DFT results

When P substituting for Al at the coincidence interface of Al-terminated θ-CuAl2(001) with TiN(001) (one solute atom per 0.72 nm², matched at 1:4 surface cells, rotated by 0°, TiN strained by 0.3% and 0.3%) is calculated with r2SCAN (remark: not checked against measurements; an idealized interface, with no sites tried inside the TiN), the free-surface segregation energy from a substitutional site in bulk CuAl2 (negative if bound) (solute on the CuAl2 fracture surface) is -0.53 eV.